Calculated properties

ordered WS₁.₅Te₀.₅, substitutional vanadium impurity at the W site (next to 5 S and 1 Te) in a sheet, 1 in 12; HISS; theoretical largest spacing between adjacent energy levels near the Fermi level 0.770 eV; theoretical energy gap between occupied and unoccupied states 0.662 eV; total spin magnetic moment of the cell 1 μB; max. atomic spin moment ms 1.464 μB
Ta₂NbGaN [Cmc2₁, #36]; DFT (r2SCAN); bulk modulus K 236 GPa
Au₆Ag₅Ge [Immm, #71], (001) surface plane, 6.1 Å film; SG4; work function 4.61 eV
Sn₃Ge₄ [P1̄, #2], point defect Si(Sn) (site 3 of 3), 1 in 12; hybrid DFT (HSE06) (remark: doubtful: it includes the strain energy of another functional's geometry); substitutional energy 0.18 eV
Ca₂NbN₃ [C2/c, #15]; DFT (PBEsol); CBM effective mass 0.49 m0
Cs₂LiCrBr₆ [P3̄m1, #164], (101̄0) surface plane, 19.3 Å film; DFT (r2SCAN); average nearest-neighbor distance ⟨dNN⟩ 2.780 Å; film thickness (nucleus to nucleus) 17.23 Å; minimum interatomic distance 2.513 Å
Pt₃PdCo₂Si₆ [Pmm2, #25]; SOGGA; ΔHf -0.68 eV per atom
TiPd3 [I4/mmm], neutral Pd vacancy (site 2 of 2), 32-atom cell, Pd-rich; rMS-RPBEl (remark: doubtful: it includes the strain energy of another functional's geometry); formation energy 2.22 eV